Computed values

Task: estimate the GGA-PBEsol result for wz-GaN:Ca,Si with 8.33% Ca and 8.33% Si as percentages of all cation sites ((0001) film, εxx = εyy = 0%, single SQS cell (Ga₄₀Ca₄Si₄N₄₈)) (remark: not checked against measurements).
Answer: low-frequency dielectric constant for E ⊥ c, clamped cell 10.68 and static relative permittivity εr along c at constant strain 11.70